Simulation summary

crystal, case, functional, remark, binding energy E_b of the zirconium 3d5/2 level with respect to the vacuum level of the surface without adsorbates (calibrated to one measured line) [eV]
hydroxylated (-111) surface of monoclinic ZrO2 with 4.5 bridging OH groups per nm², "surface Zr atom (bonded to 6 O; 1.4 Å below the adsorbate-free surface's top heavy atom) beside intact adsorbed SiMe3(NMe2), adsorbate coverage of 0.75 per nm²", PBEsol ΔSCF on r2SCAN+rVV10 geometries, "its lab check passed, but had no case like this; its calibration, in a metal, may not carry over; a bond of the surface opens; less sure for a transition metal in a compound", 186.05
α-cristobalite SiO2(101) with 4.9 single silanols per nm², "Zr atom (in Cl3H2HfO3Zr; bonded to 3 O, and to 2 O of the surface) of the adsorbed product of the step Zr-O-H* + HfCl4 → Zr-O-HfCl3* + HCl (earlier: ZrCl4 binds at O-H and loses Cl as HCl, then H2O replaces the grafted group's Cl with OH, releasing HCl (three times)), coverage 0.61 per nm²", r2SCAN ΔSCF on r2SCAN+rVV10 geometries, "its lab check passed, but had no case like this; its calibration, in a metal, may not carry over; the product may have lower forms; less sure for a transition metal in a compound", 188.49